Simulation summary

| Formula | Symmetry | Case | Method | Result |
|---|---|---|---|---|
| monoclinic ordered Ge0.5Si2.5N4 | Pm, no. 6 | ε_biax = +3% in the (010) plane, all other strains zero | LDA | calculated band gap 3.42 eV |
| B2 AlCo | Pm-3m | - | SCAN | volume per atom 11.2 Å3/atom |